First-principles data

Ti₂WAl₅ (Pmmm) / PBEsol (remark: without LO-TO splitting) / top zone-centre optical mode: 367 cm^-1
Nb₂W₃Mo₄ (P3̄m1), (0001) biaxial strain, ε = -1% / PBEsol / lowest q = 0 optical phonon frequency ν_opt (minus sign if imaginary): 117.2 cm^-1
α-RuP4 (P21/c) / PBEsol / bulk modulus K: 165 GPa
LiAgZnIn (F4̄3m) / PET-OMAD-S (machine-learned potential) / volume: 17 Å³ per atom
RbClF₂ (R3̄m) / PBEsol / lowest q = 0 optical phonon frequency ν_opt (minus sign if imaginary): 63.11 cm^-1 / ε_∞ (isotropic average): 2.054 / direction-averaged n(0): 1.433 / Δn (n_e − n_o): 0.233
AgCuF6 (R-3) / HSE06 / lowest q = 0 optical phonon frequency ν_opt (minus sign if imaginary): 117.6 cm^-1
Fe₅Ge (C2/m) / PBEsol / volume: 11 Å³ per atom
LaYCu₂ (P4/mmm) / PBEsol (remark: doubtful) / mean magnitude of the group velocity on the Fermi surface: 4.167 10⁵ m/s
δ-AuSn, uniaxial strain ∥ [112̄0]: +0.5% / PBEsol (remark: doubtful: the k-mesh, or the interpolation on it, may be too coarse) / lowest q = 0 optical phonon frequency ν_opt (minus sign if imaginary): 53.19 cm^-1 / EPC constant λ: 0.486 / electronic mean free path at T = 300 K: 10.56 nm
CsIrSe₂ (R3̄m) / HSE06 / calculated band gap E_g: 1.9 eV
HgGa4As4Te (R3m) / PBEsol / lowest q = 0 optical phonon frequency ν_opt (minus sign if imaginary): 15.13 cm^-1
Na2PdClBr3 (Amm2) / BLYP / calculated band gap E_g: 0.7 eV